wet-etch step in which aqueous F⁻ together with NH<sub>4</sub>⁺ breaks the Si-O bond of Si(OH)F<sub>2</sub>-OSi(OH)<sub>3</sub> (cluster model for SiO<sub>2</sub>), associative alternative to the most favorable pathway found, 1 M etchant as a preformed complex, 3 added explicit waters
functional: LC-ωPBE-D3(BJ)/SMD//B3LYP-D4
remark: this method missed its lab check
largest free energy barrier at 25 °C measured from the reactants or any preceding minimum: 62.4 kJ/mol